formula & space group & case & theory & reflectance at 633 nm by DMFT [%] & absorption coefficient at 633 nm by DMFT [per μm] & photon energy at which an insulator's absorption reaches 5 per μm by DMFT [eV] & solar absorptance of an insulator's 200 nm film by DMFT [%] \\
\hline
Mn3Se2S4 & Pbca, orthorhombic & double counting: following, bands: r2scan, kelvin: 600, wavelength: 633 & r2SCAN+DMFT at 600 K with no U on the anions & 27 & 18.6 & 1.1 & 79 \\